## cubic perovskite strontium zirconium trioxide
DFT-PBE results
density: 5.176 g/cm³
lattice constant a: 4.175 Å
expt.: density = 5.48 g/cm³ (cubic perovskite, pycnometry), a = 4.154 Å (cubic perovskite, high-temperature phase, stable above 1360 K)

## CrMnCl₆ (space group R3)
DFT (LDA) results
density of states within about 0.2 eV of the Fermi level: 0.649 states/eV per atom
spin polarisation near the Fermi level: 99.98 %
largest spin moment on one atom: 3.514 μB

## MgCdTe₂ (space group P4/mmm), under uniaxial strain of -1.5% in the [001] direction
PET-OMAD-S (machine-learned potential) results
volume: 26.2 Å³/atom

## NbPtTe4 (space group P2/m)
LAK results
density of states within about 0.2 eV of the Fermi level: 0.583 states/eV per atom

## CdHg₂ZnTe₄ (space group Pmm2)
DFT-PBEsol results
volume: 32.8 Å³/atom

## CoPtNi₂ (space group Pmm2)
SevenNet-0 (machine-learned potential) results
bulk modulus: 226 GPa

## B₄N₃P (space group Cm), applied [010]–[100] shear of +3.6%
DFT-PBE results
calculated smallest direct gap: 2.066 eV

## Na₂PbSn (space group P6₃/mmc)
DFT-r2SCAN results
volume: 30.8 Å³/atom